Calculated properties

Q: What does r2SCAN give for LiY₂BCl₂ in P-3m1?
A: The density is 3.63 g/cc, the E_hull (compound itself excluded from the hull) is 63 meV per atom, the cohesive energy (E_coh) is 4.53 eV/atom and the N(EF) is 0.17 per eV per atom.

Task: estimate the r2SCAN result for beryllium orthosilicate in I-4.
Answer: density 3.07 g/cc, E_hull (compound itself excluded from the hull) 109 meV per atom and cohesive energy (E_coh) 6.28 eV/atom
When Be2SiO4 (phenakite, R-3) is measured, the density is 2.98 g/cm³ (measured specific gravity).

Q: What does r2SCAN give for Ni₂IrPt₂ in I4mm?
A: The density is 17.43 g/cc, the E_hull (compound itself excluded from the hull) is 61 meV per atom, the cohesive energy (E_coh) is 5.60 eV/atom and the N(EF) is 0.92 per eV per atom.

Q: What does r2SCAN give for EuNiP in P-6m2?
A: The density is 7.23 g/cc, the E_hull (compound itself excluded from the hull) is 7 meV per atom, the cohesive energy (E_coh) is 4.49 eV/atom and the N(EF) is 0.94 per eV per atom.

Task: estimate the r2SCAN+rVV10 result for Pt₂Ag₇ in P-3m1.
Answer: density 12.95 g/cc, E_hull (compound itself excluded from the hull) 5 meV per atom, cohesive energy (E_coh) 3.86 eV/atom and N(EF) 0.31 per eV per atom

Q: What does r2SCAN give for Ba₃NiCu₂ in P6₃/mmc?
A: The density is 5.62 g/cc, the cohesive energy (E_coh) is 3.05 eV/atom and the N(EF) is 0.622 per eV per atom.

Q: What does r2SCAN give for MgPb in P4/mmm?
A: The density is 7.50 g/cc, the E_hull (compound itself excluded from the hull) is 65 meV per atom, the cohesive energy (E_coh) is 2.33 eV/atom and the N(EF) is 0.39 per eV per atom.

Q: What does r2SCAN give for AcScO₃ in Pnma?
A: The density is 7.64 g/cc, the E_hull (compound itself excluded from the hull) is -95 meV per atom and the cohesive energy (E_coh) is 7.04 eV/atom.